Computed values

r²SCAN run on Y₂Hf₂O₅Se₂ (space group I4/mmm, tetragonal) finished: average electron effective mass = 0.73 m₀
r²SCAN run on Ag₃RuI₂F₆ (space group C2/m, monoclinic) finished: average electron effective mass = 28.00 m₀